Within r²SCAN+rVV10, the reaction MoCl5 → MoCl4* + Cl* at a full inhibitor layer of (dimethylamino)trimethylsilane (bound by SiMe3(NMe2) + H* → SiC3H9* + C2H7N; 3.0 per nm²), less one molecule per cell, on hydroxylated m-ZrO$_{2}$(-111) surface (4.5 bridging OH/nm²) (1.33 nm² supercell) is found to have a Mo–O distance between the reacting atoms in the transition state of 1.81 Å, a Cl–Zr distance between the reacting atoms in the transition state of 2.76 Å and a Mo–Cl distance between the reacting atoms in the transition state of 3.14 Å.
The reaction [C11H19O2]* + MoO2Cl2 → Cl* + [C11H19O2]MoO2Cl at a full inhibitor layer of 2,2,6,6-tetramethyl-3,5-heptanedione (enol) (bound by Hthd + NH2* → C11H19O2* + NH3; 1.7 per nm²), less one molecule per cell, on a-Si$_{3}$N$_{4}$ with 4.3 NH$_{2}$/nm² and 4.3 NH/nm² (1.16 nm² supercell) was studied in r²SCAN+rVV10 (remark: one patch of a glass that a learned potential made; the reference layer relaxed to a lower form; the slab has a lower form), where its Mo–O distance between the reacting atoms in the transition state equals 3.86 Å, its Cl–Si distance between the reacting atoms in the transition state equals 2.57 Å, its Mo–Cl distance between the reacting atoms in the transition state equals 2.90 Å and its O–Si distance between the reacting atoms in the transition state equals 1.90 Å.
Within r²SCAN+rVV10, the reaction [C6H5O]* + MoO2Cl2 → Cl* + [C6H5O]MoO2Cl at a full inhibitor layer of phenol (bound by phenol + OH* → C6H5O* + H2O; 3.6 per nm²), less one molecule per cell, on a-Al$_{2}$O$_{3}$ with a surface OH coverage of 7.2 per nm² (1.11 nm² supercell) (remark: one patch of a glass that a learned potential made; the slab has a lower form) is found to have a Mo–O distance between the reacting atoms in the transition state of 2.15 Å, a Cl–Al distance between the reacting atoms in the transition state of 2.91 Å, a Mo–Cl distance between the reacting atoms in the transition state of 2.41 Å and an O–Al distance between the reacting atoms in the transition state of 1.87 Å.
Within r²SCAN+rVV10, the reaction MoCl5 → MoCl4* + Cl* at a full inhibitor layer of aniline (bound by aniline + OH* → C6H6N* + H2O; 2.7 per nm²), less one molecule per cell, on a-TiO$_{2}$ with a surface OH coverage of 4.1 per nm² (1.46 nm² supercell) (remark: one patch of a glass that a learned potential made) is found to have a Mo–O distance between the reacting atoms in the transition state of 2.54 Å, a Cl–Ti distance between the reacting atoms in the transition state of 2.55 Å, a Mo–Cl distance between the reacting atoms in the transition state of 2.48 Å and an O–Ti distance between the reacting atoms in the transition state of 1.82 Å.
The reaction [C2H5O]* + MoCl5 → Cl* + [C2H5O]MoCl4 at a full inhibitor layer of ethanol (bound by EtOH + OH* → C2H5O* + H2O; 3.4 per nm²) on a-SiO$_{2}$ with a surface OH coverage of 4.1 per nm² (1.45 nm² supercell) was studied in r²SCAN+rVV10 (remark: one patch of a glass that a learned potential made; the slab has a lower form), where its Mo–O distance between the reacting atoms in the transition state equals 1.91 Å, its Cl–Si distance between the reacting atoms in the transition state equals 2.20 Å, its Mo–Cl distance between the reacting atoms in the transition state equals 2.57 Å and its O–Si distance between the reacting atoms in the transition state equals 2.40 Å.
The reaction MoO2Cl2 → MoOCl2* + O* at a full inhibitor layer of butylamine (bound by BuNH2 → C4H10N* + ½ H2; 5.9 per nm²), less one molecule per cell, on pristine Mo(110) (1.54 nm² supercell) was studied in r²SCAN+rVV10, where its shorter of the two Mo-O distances involved in the reaction at the transition state equals 2.10 Å and its longer of the two reacting Mo-O distances at the TS equals 2.70 Å.